DFT results

We ran r²SCAN on the N_{O}–Ge_{Al} complex in α-Al2O3 (R-3c) (charge 0, atom: Al with 1 N at 1.85 Å and 5 O at 1.87 to 2.00 Å, 1.9 Å from the defect) and found that its ground-state q_Bader(Al) is 2.51 e and its Bader charge difference Δq of Al (defective minus pristine crystal) is -0.01 e.